Within ωB97M-V/SMD//B3LYP-D4 with 12 explicit outer waters, the acid dissociation [MoO$_2$(C$_2$H$_4$NO$_2$)(OH)(H$_2$O)] ⇌ [MoO$_3$(C$_2$H$_4$NO$_2$)(H$_2$O)]⁻ + H⁺ in water (ligand, in any protonation state: glycinate) (remark: this method missed its lab check; the method's mean absolute error on like measurements is 1.6 log units) is found to have a pKa (25 °C) of 0.3 and a Δ$_r$G⦵(25 °C) of 1.5 kJ mol⁻¹.
BaPt$_4$Ge$_{12}$ [Im$\bar{3}$] (r²SCAN geometry) was studied in PBEsol + Boltzmann transport with a constant mean free path (remark: not checked against measurements), where its three-axis-averaged transverse orbital Δρ/ρ(0) at Bℓ = 100 T nm (ℓ the mean free path) equals 5.3 %, its three-axis-averaged transverse orbital Δρ/ρ(0) at Bℓ = 1000 T nm (ℓ the mean free path) equals 110 %, its longitudinal orbital MR (three-axis average, field × mean free path = 100 T nm) equals 2.6 % and its longitudinal orbital MR (three-axis average, field × mean free path = 1000 T nm) equals 36 %.